Q: What does r²SCAN ΔSCF on r²SCAN+rVV10 geometries give for a C atom (bonded to 3 H and N; one of 2 alike) of intact adsorbed 1,3-dimethylimidazol-2-ylidene on a-SiO₂ with OH coverage of 4.1 nm⁻² (θ = 0.69 nm⁻²) (remark: not checked against measurements; one small patch, and a learned potential made the glass; the surface is metastable, as it has a lower form; at best metastable, as a reacted form is lower)?
A: The core-level C 1s binding-energy shift (relative to C bonded to 3 H and N in gaseous IMe) is 0.48 eV, the initial-state part of the C 1s shift (relative to C bonded to 3 H and N in gaseous IMe) is 1.22 eV and the final-state (screening) part of the C 1s shift (relative to C bonded to 3 H and N in gaseous IMe) is -0.74 eV.